Simulation summary

| Crystal | System | Functional | Remark | Zirconium 3d5/2 ionisation energy referred to the adsorbate-free surface's vacuum level after calibration against a single measured line [eV] |
|---|---|---|---|---|
| hydroxylated (-111) surface of monoclinic ZrO2 with 4.5 bridging OH groups per nm² | surface Zr atom (bonded to 6 O, and to N of the adsorbate; 1.8 Å below the adsorbate-free surface's top heavy atom) beside intact adsorbed aniline, coverage = 0.75/nm2 | PBEsol ΔSCF on r²SCAN+rVV10 geometries | its lab check passed, but had no case like this; its calibration, in a metal, may not carry over; a bond of the surface opens; less sure for a transition metal in a compound | 185.75 |